Simulation summary

compound	system	theory	remark	result
SnO₂ (P42/mnm) doped on the Sn site at an atomic ratio Ge/(Ge+Sn) of 4.17% (1.1×10²¹ cm⁻³)	periodically repeated neutral dopants, lattice constants fixed at the undoped r2SCAN values, no SOC	TASK on r²SCAN geometries	not checked against measurements	cell volume times rms matrix element of the dopant potential between conduction states separated by 0.65 Å⁻¹ and lying 1.50 eV from the band edge 3 eV Å³
F-doped SnO₂ (P42/mnm, 1.56% of O sites substituted, 8.6×10²⁰ cm⁻³)	periodically repeated neutral dopants, lattice constants fixed at the undoped r2SCAN values, no SOC	DFT (r2SCAN)	not checked against measurements	cell volume times rms matrix element of the dopant potential between conduction states separated by 0.66 Å⁻¹ and lying 1.28 eV from the band edge 51 eV Å³
P-substituted Si₃Ge (P-4m2 host, 3.12% P occupancy of the Ge sites, 3.8×10²⁰ dopants per cm³)	chemically ordered alloy, periodic neutral impurities, r2SCAN lattice of the undoped host, spin-orbit coupling neglected	DFT (r2SCAN)	not checked against measurements	cell volume times rms matrix element of the dopant potential between conduction states separated by 0.57 Å⁻¹ and lying 0.21 eV from the band edge 3 eV Å³
4H-SiC (space group P6₃mc) with 1.56% of the Si atoms replaced by Ge (7.6×10²⁰ cm⁻³)	neutral dopant in a periodic supercell, hexagonal site with 4 C neighbors, undoped r2SCAN lattice parameters, 3m site symmetry, without SOC	TASK on r²SCAN geometries	not checked against measurements; another form is close in energy, and other methods may prefer it	cell volume times rms matrix element of the dopant potential between conduction states separated by 1.18 Å⁻¹ and lying 0.00 eV from the band edge 5 eV Å³
InGaZnO4 (R3m) with Hf on 6.25% of the Zn sites (7.7×10²⁰ cm⁻³)	crystal with Ga and Zn in separate layers, periodic array of neutral dopants, at the undoped r2SCAN lattice, no spin-orbit coupling	DFT (r2SCAN)	not checked against measurements	cell volume times rms matrix element of the dopant potential between conduction states separated by 0.60 Å⁻¹ and lying 1.09 eV from the band edge 16 eV Å³
Ge (Fd-3m) with Pb on 1.56% of the Ge sites (6.8×10²⁰ cm⁻³)	periodic array of neutral dopants, at the undoped r2SCAN lattice, no spin-orbit coupling, conduction band edge taken at L	HSE06 on r²SCAN geometries	not checked against measurements	cell volume times rms matrix element of the dopant potential between conduction states separated by 0.96 Å⁻¹ and lying 0.02 eV from the band edge 42 eV Å³
thallium-doped InAs (F-43m) with a dopant concentration of 5.6×10²⁰ atoms/cm³ (3.12% of the indium replaced)	without spin-orbit coupling, r2SCAN+rVV10 cell size and shape kept as before doping, periodically spaced neutral dopants	HSE06 on r²SCAN geometries	not checked against measurements	cell volume times rms matrix element of the dopant potential between conduction states separated by 0.90 Å⁻¹ and lying 1.27 eV from the band edge 54 eV Å³
SnO₂ (P42/mnm) doped on the O site at an atomic ratio H/(H+O) of 2.08% (1.1×10²¹ cm⁻³)	periodically repeated neutral dopants, lattice constants fixed at the undoped r2SCAN values, no SOC	TASK on r²SCAN geometries	not checked against measurements	cell volume times rms matrix element of the dopant potential between conduction states separated by 0.65 Å⁻¹ and lying 1.50 eV from the band edge 210 eV Å³
hexagonal ZnO (P63mc) with Se substituting for 2.78% of the O atoms (1.2×10²¹ cm⁻³)	periodically repeated neutral dopants, lattice constants fixed at the undoped r2SCAN values, no SOC	HSE06 on r²SCAN geometries	not checked against measurements	cell volume times rms matrix element of the dopant potential between conduction states separated by 0.60 Å⁻¹ and lying 1.05 eV from the band edge 46 eV Å³
bismuth-doped SiGe (F-43m) with a dopant concentration of 7.3×10²⁰ atoms/cm³ (3.12% of the germanium replaced)	chemically ordered alloy, periodic neutral impurities, r2SCAN lattice of the undoped host, spin-orbit coupling neglected	HSE06 on r²SCAN geometries	not checked against measurements	cell volume times rms matrix element of the dopant potential between conduction states separated by 0.57 Å⁻¹ and lying 0.04 eV from the band edge 28 eV Å³
SnO2 (P42/mnm) with Mo on 2.08% of the Sn sites (5.7×10²⁰ cm⁻³)	periodic array of neutral dopants, at the undoped r2SCAN lattice, no spin-orbit coupling	TASK on r²SCAN geometries	not checked against measurements	cell volume times rms matrix element of the dopant potential between conduction states separated by 0.57 Å⁻¹ and lying 1.07 eV from the band edge 82 eV Å³
antimony-doped SiGe (F-43m) with a dopant concentration of 8.7×10²⁰ atoms/cm³ (3.7% of the germanium replaced)	chemically ordered alloy, periodic neutral impurities, r2SCAN lattice of the undoped host, spin-orbit coupling neglected	HSE06 on r²SCAN geometries	not checked against measurements	cell volume times rms matrix element of the dopant potential between conduction states separated by 1.07 Å⁻¹ and lying 0.12 eV from the band edge 24 eV Å³
Si-doped InP (F-43m, 6.25% of In sites substituted, 1.2×10²¹ cm⁻³)	without spin-orbit coupling, r2SCAN+rVV10 cell size and shape kept as before doping, periodically spaced neutral dopants	DFT (r2SCAN)	not checked against measurements	cell volume times rms matrix element of the dopant potential between conduction states separated by 1.07 Å⁻¹ and lying 0.81 eV from the band edge 48 eV Å³
Fd-3m Si_(1−x)Te_x with x = 0.781% (3.9×10²⁰ substitutional Te atoms per cm³)	periodically repeated neutral dopants, lattice constants fixed at the undoped r2SCAN values, no SOC	LAK on r²SCAN geometries	not checked against measurements	cell volume times rms matrix element of the dopant potential between conduction states separated by 0.58 Å⁻¹ and lying 0.04 eV from the band edge 42 eV Å³
antimony-doped SiGe (F-43m) with a dopant concentration of 2.2×10²⁰ atoms/cm³ (0.926% of the germanium replaced)	chemically ordered alloy, periodic neutral impurities, r2SCAN lattice of the undoped host, spin-orbit coupling neglected	DFT (r2SCAN)	not checked against measurements	cell volume times rms matrix element of the dopant potential between conduction states separated by 0.38 Å⁻¹ and lying 0.00 eV from the band edge 27 eV Å³
β-Ga2O3 (C2/m) with Ge on 2.5% of the Ga sites (9.5×10²⁰ cm⁻³)	periodic array of neutral dopants, site beside 4 O, at the undoped r2SCAN lattice, site symmetry m, no spin-orbit coupling	HSE06 on r²SCAN geometries	not checked against measurements; another form is close in energy, and other methods may prefer it	cell volume times rms matrix element of the dopant potential between conduction states separated by 0.67 Å⁻¹ and lying 1.19 eV from the band edge 87 eV Å³